First-principles data

r2SCAN meta-GGA gives the vacancy–carbon complex (Va_{Ru}–Cᵢ) in Ru₂Al₃ (I4/mmm, no. 139) (remark: not checked against measurements; a lower pair with a displaced host atom isn't counted; only metastable, as the same atoms are lower as a pair) a ΔEf relative to the most stable C site (Ru-rich limit set by E_f = 0 for a native defect) of 3.60 eV, a ΔEf relative to the most stable C site (Al-rich limit set by E_f = 0 for a native defect) of 0.87 eV and a defect formation energy relative to the lowest-energy C site, with chemical potentials halfway between their extremes of 1.93 eV.